crystal & space group & case & theory & remark & ²⁹Si a$_{iso}$ [MHz] & anisotropic ²⁹Si hyperfine constant b (A∥ = a + 2b) [MHz] \\
\hline
3C-SiC & - & nitrogen-carbon pair (NC–CSi), 3C polytype, charge 0, spin 1/2, about C3v symmetry, nucleus: Si with 4 C at 1.87 to 1.94 Å, 3.05 Å from the atom with the most spin, mean of 6 alike & r2SCAN on HSE06 geometries & the isotropic part lacks core polarization & -13.5 & -2.06 \\
diamond cubic Si & Fd$\bar{3}$m, No. 227 & sulfur-platinum pair (SSi–PtSi), charge 0, spin 1, about C3v symmetry, nucleus: Si with 4 Si at 2.36 Å, 5.94 Å from the atom with the most spin, mean of 6 alike & HSE06 hybrid DFT & the ground state is unsure; sensitive to the k-mesh; rough, as it's sensitive to the k-mesh; the isotropic part lacks core polarization & -18.5 & -2.16 \\